We ran PET-OMat-S (machine-learned potential) on rhombohedral ordered Cd₀.₆Zn₀.₄S (R3m) ([112̄0] axis strained by +2%, remaining dimensions unchanged) and found that its strain energy E_s is 2.558 meV per atom and its uniaxial stress (tension positive) is 1.700 GPa. We ran PET-OMAD-S (machine-learned potential) on Ba2LaSbO6 (R-3) (+0.75% shear strain between [1-100] and [11-20]) and found that its strain energy E_s is 0.123 meV per atom and its τ is 0.335 GPa. When zincblende silicon carbide (under +3.6% shear between [001] and [110]) is calculated with Tersoff (force field), the strain energy E_s is 10.03 meV per atom and the τ is 8.612 GPa. We ran PBE+D3(BJ) on rhombohedral In₅Sb₄Bi (R3m) ((0001) biaxial strain, ε = +0.8%) and found that its strain energy E_s is 1.433 meV per atom and its average in-plane stress (tensile positive) is 0.648 GPa. We ran SevenNet-0 (machine-learned potential) on tetragonal Hf₂Si₂PI (P4mm) (ε_[001] = +2%, uniaxial) (remark: doubtful: it relaxed to a cell whose proportions differ from the given one's by over 8%) and found that its strain energy E_s is 0.529 meV per atom and its uniaxial stress (tension positive) is 0.383 GPa. When tetragonal Na₂TaNbO₆ (P4/mmm) (under +2.25% shear between [001] and [100]) is calculated with PBEsol, the strain energy E_s is 1.510 meV per atom and the τ is 1.751 GPa. When CuPt-ordered In₀.₅Ga₀.₅P ((0001) biaxial strain, ε = +1%) is calculated with PET-OMAD-S (machine-learned potential), the strain energy E_s is 2.069 meV per atom and the average in-plane stress (tensile positive) is 1.429 GPa. When SC16 gallium arsenide (Pa3̄) ((111) biaxial strain, ε = +3%) is calculated with Tersoff (force field), the strain energy E_s is -3.545 meV per atom and the average in-plane stress (tensile positive) is 4.360 GPa. We ran Vashishta (force field) on α-quartz silica (P3₂21) (ε_[0001] = +2%, uniaxial) and found that its strain energy E_s is 0.984 meV per atom and its uniaxial stress (tension positive) is 1.238 GPa. We ran PET-MAD-S 1.6 (machine-learned potential) on In2Ga2AlAs5 (Imm2) (+2.4% biaxial strain in the (001) plane) and found that its strain energy E_s is 7.770 meV per atom and its average in-plane stress (tensile positive) is 2.042 GPa. When rock-salt TiN (Fm-3m) (+0.5% uniaxial strain along [110]) is calculated with PET-OMAD-S (machine-learned potential), the strain energy E_s is 0.274 meV per atom and the uniaxial stress (tension positive) is 1.893 GPa. When zinc-blende BP (F-43m) (-1.5% biaxial strain in the (111) plane) is calculated with PET-OMAD-S (machine-learned potential), the strain energy E_s is 6.789 meV per atom and the average in-plane stress (tensile positive) is -6.429 GPa. We ran PET-OMat-S (machine-learned potential) on Na2Sb2TeSe3 (Pm) (-2% biaxial strain in the (001) plane) and found that its strain energy E_s is 5.060 meV per atom and its average in-plane stress (tensile positive) is -1.454 GPa. We ran PET-OMAD-S (machine-learned potential) on orthorhombic HfZr₂N₃ (Cmcm) (-3% equibiaxial strain in (001), other strain components zero) and found that its strain energy E_s is 47.57 meV per atom and its average in-plane stress (tensile positive) is -23.42 GPa. When rhombohedral Sn₂Ge₂SSe₃ (R3̄m) ((0001) biaxial strain, ε = +1.6%) is calculated with PBEsol, the strain energy E_s is 3.146 meV per atom and the average in-plane stress (tensile positive) is 1.420 GPa. We ran PET-OMAD-S+D3(BJ) (machine-learned potential) on InGaN2 (P3m1) (+2.4% uniaxial strain along [0001], other dimensions held) and found that its strain energy E_s is 7.305 meV per atom and its uniaxial stress (tension positive) is 7.258 GPa. When trigonal Mg₂Zn₂S₃Se (P3m1) ((0001) biaxial strain, ε = +0.8%) is calculated with SevenNet-l3i5+D3(BJ) (machine-learned potential), the strain energy E_s is 0.937 meV per atom and the average in-plane stress (tensile positive) is 0.849 GPa. When cubic carbon (Fd3̄m) ((110) biaxial strain, ε = +1%) is calculated with PBE, the strain energy E_s is 3.865 meV per atom and the average in-plane stress (tensile positive) is 11.66 GPa. We ran RPBE+D3 on CuAu-ordered Ga₀.₅Al₀.₅As (P4̄m2) (ε_[001] = +2%, uniaxial) and found that its strain energy E_s is 2.155 meV per atom and its uniaxial stress (tension positive) is 1.488 GPa. When PdSe (P63/mmc) (+2% uniaxial strain along [0001], other dimensions held) is calculated with PET-OMAD-S (machine-learned potential), the strain energy E_s is 3.911 meV per atom and the uniaxial stress (tension positive) is 3.467 GPa. When orthorhombic ordered W₀.₂₅Mo₀.₇₅Te₂ (Imm2) (ε_[001] = +1%, uniaxial) is calculated with rev-vdW-DF2, the strain energy E_s is 0.885 meV per atom and the uniaxial stress (tension positive) is 1.157 GPa. We ran PET-OMat-S (machine-learned potential) on rhombohedral ordered PbTe₀.₅S₀.₅ (R3̄m) ((0001) biaxial strain, ε = +1.5%) and found that its strain energy E_s is 2.467 meV per atom and its average in-plane stress (tensile positive) is 0.877 GPa. We ran MACE-MPA-0 (machine-learned potential) on Fe3Co2Ni7 (Amm2) (-1% uniaxial strain along [001]) and found that its strain energy E_s is 0.956 meV per atom and its uniaxial stress (tension positive) is -2.773 GPa. We ran rigid-ion Morse (force field) on beta-copper aluminum oxide (+3% equibiaxial strain in (010), other strain components zero) (remark: doubtful: it relaxed to a cell whose proportions differ from the given one's by over 8%) and found that its strain energy E_s is 19.49 meV per atom and its average in-plane stress (tensile positive) is 10.51 GPa.